Computed values

Crystal, Space group, System, Method, Remark, Result
ScHf3Pt2, Pmc21, "(110) surface, 7.9 Å film", r2SCAN meta-GGA, -, surface energy 2.12 J/m²
TaMo2Se6, Cm, "sheet, 2 layers", rVV10, -, work function 5.49 eV
Al₂Au₂Y, I4/mmm, "(100) facet, thickness t = 6.1 Å", HSE06 hybrid DFT, -, work function 3.99 eV
HfPt₂ScSr, I-4m2, "(100) facet, thickness t = 4.5 Å", r2SCAN+SOC, -, surface energy 1.28 J/m²
InCl₃ (indium trichloride), -, two-dimensional structure, r2SCAN meta-GGA, -, electron affinity 3.96 eV
Ge3S2Se, P21/m, -, r2SCAN+rVV10, -, formation energy -0.26 eV per atom
AuPd₂Sn₄, R-3m, -, vdW-DF-cx, doubtful: it includes the strain energy of another functional's geometry, formation energy -0.41 eV per atom
B₄Mo₃V₃, C2, -, rMS-RPBEl, -, density of states within about 0.4 eV of the Fermi level 0.428 states/eV per atom
AsIn₂PS₆, Imm2, -, SevenNet-l3i5 (machine-learned potential), -, highest zone-centre vibration of the computed cell 578.4 cm⁻¹; energy of mixing from InPS3 and InAsS3 in the Immm structure 2.463 meV/atom
Al₄Cu₇Ga, P-1, -, DFT (PBEsol), -, volume 12.6 Å³ per atom
CoNiB2, Amm2, -, DFT-LDA, -, density of states within about 0.4 eV of the Fermi level 0.482 states/eV per atom
LaPtPdIn, -, "(10-10) film, about 8 Å thick, with Lu for the outermost La", DFT (PBEsol), -, work function 4.02 eV
B₂Cu₂S₃Se, C2, "tellurium replacing sulfur (Te_S) (site 2 of 2), 1 of 12 replaced", SG4, -, substitution energy 1.64 eV
AuC₂Nb₄Si, P-6m2, "phosphorus replacing carbon (P_C), 1 of 8 replaced", r2SCAN meta-GGA, -, lattice constant a 3.268 Å; lattice constant c 12.86 Å; mean distance from the doped site to its 6 nearest neighbours 2.363 Å; change in volume per atom 2.520 %
ordered ZnS₀.₂₅Te₀.₇₅, R3m, -, r2SCAN meta-GGA, -, lattice constant a 4.207 Å; lattice constant c 41.11 Å
CdS₂Te₃Zn₄, Cm, "neutral sulfur vacancy (V_S) (next to 4 Zn), relative to the pure elements, supercell of 30 atoms", r2SCAN+D3(BJ), -, formation energy 3.47 eV